Calculated properties

Crystal	Space group	Method	Result
LiGaSi2O6	C2/c	r2SCAN meta-GGA	shear modulus 70 GPa; Young's modulus 178 GPa
LiSbS	P4/nmm, No. 129	r2SCAN+rVV10	volume 23 Å³/atom